Calculated properties

RPBE//rev-vdW-DF2 run on SiBr₂I surface species on ScSi(010) with Sc and Si in the topmost layer (axis lengths c < a < b) (remark: the same calculation in rev-vdW-DF2 missed its lab check; some starts fell apart, so it may be short-lived) finished: formation energy ΔEf with respect to gaseous HBr, SiH₄, HI and H₂ = -3.82 eV
optB88-vdW//rev-vdW-DF2 run on Ru(dmbd) adsorbed on Al/Ru-terminated RuAl(110), dmbd: 2,3-dimethylbutadiene (remark: the same calculation in rev-vdW-DF2 missed its lab check) finished: formation energy relative to Ru(s), CH₄(g) and H₂(g) = 4.80 eV
r²SCAN+rVV10//rev-vdW-DF2 run on SiH₃SiH₂ on Br/Mo(321) at an Br precoverage of 6.3 atoms/nm², lateral cell area: 1.11 nm² (remark: the same calculation in rev-vdW-DF2 missed its lab check on clean surfaces; the layer rearranges into a higher form than its reference, and a lower one may exist) finished: formation energy relative to SiH₄(g) and H₂(g) = -1.93 eV
HISS run on H_i near the interfaces of HfO₂ with a SiO₂ interlayer on Si(001), 4.8 Å into the amorphous HfO2 from interface 2, the first interface of SiO2 with HfO2, bonded to 1 O at charge +1, bonded to 3 Hf at charge -1, Fermi level at the VBM of Si, against H2 molecules (remark: one site in one model; the H stays a proton, with its electrons on the stack's own atoms; not checked against measurements) finished: formation energy, charge state 0 = 1.84 eV
r²SCAN+rVV10//rev-vdW-DF2 run on CH₃N(CH₂)CH₂CH₂N(CH₃)CH₃/Ni₂Al₃(101̄1) (Al-terminated) (remark: the same calculation in rev-vdW-DF2 missed its lab check) finished: formation energy E_f with respect to gaseous CH₄, NH₃ and H₂ = 4.64 eV
r²SCAN+rVV10//rev-vdW-DF2 run on OOH on Cl/Rh(111) at an Cl precoverage of 6.0 atoms/nm², lateral cell area: 1.01 nm² (remark: the same calculation in rev-vdW-DF2 missed its lab check on clean surfaces; an adsorbed state may be short-lived; the slab's lower magnetic state isn't used) finished: formation energy relative to H₂O(g) and H₂(g) = 3.62 eV
RPBE//rev-vdW-DF2 run on COH on θ-CuAl₂(101), Al/Cu termination (remark: the same calculation in rev-vdW-DF2 missed its lab check) finished: formation energy E_f with respect to gaseous CH₄, H₂O and H₂ = 3.33 eV
RPBE//rev-vdW-DF2 run on nitrogen adatom on Si-terminated NbSi₂(101̄2) bearing 15.6 preadsorbed Si atoms per square nanometre, lateral cell area: 1.53 nm² (remark: the same calculation in rev-vdW-DF2 missed its lab check on clean surfaces; the surface itself rearranges; the layer rearranges into a lower form than its reference; the layer has a lower arrangement that the search missed; the layer is metastable) finished: formation energy relative to NH₃(g) and H₂(g) = 0.23 eV, E_ads − E_ads(clean surface), positive if weaker = 0.17 eV
HSE06 hybrid DFT run on Ga_Hf near the a-HfO₂/a-InGaZn₄O₇ interface, 1.2 Å into the amorphous HfO2 from interface 2, at a site bonded to 6 O, Fermi level at the VBM of amorphous InGaZn4O7, against α-Ga and hcp Hf (remark: one site in one model; not converged with the cell's size; a hybrid's energy for a metal is a doubtful reference; not checked against measurements) finished: formation energy, charge state -1 = 7.72 eV
rev-vdW-DF2 run on CH₃CH surface species on C54-TiSi₂(131) with Si and Ti in the outermost layer (axis lengths a < b < c) (remark: this method missed its lab check) finished: formation energy relative to CH₄(g) and H₂(g) = 0.77 eV
rev-vdW-DF2 run on Ir(MeCp) adsorbed on Ir(111) precovered with 3.7 N per nm², 1.61 nm² cell (remark: this method missed its lab check on clean surfaces) finished: formation energy relative to Ir(s), CH₄(g) and H₂(g) = 5.29 eV
rev-vdW-DF2 run on SiH₂I_ad on the Si termination of tetragonal WSi₂(112) already bearing O adatoms at an areal density of 12.9 nm⁻², lateral cell area: 1.24 nm² (remark: this method missed its lab check on clean surfaces; the surface itself rearranges; may include a further rebuilding of the surface) finished: formation energy E_f with respect to gaseous SiH₄, HI and H₂ = -1.16 eV